First-principles data

Task: estimate the r2SCAN meta-GGA result for rhombohedral Ti<sub>3</sub>VO<sub>6</sub>(01-18) (R-3, No. 148).
Answer: work function Φ 3.7 eV

Q: What does r2SCAN meta-GGA give for rhombohedral Ti<sub>2</sub>MnCo<sub>3</sub>(10-17) (R-3m, No. 166)?
A: The work function Φ is 4.0 eV.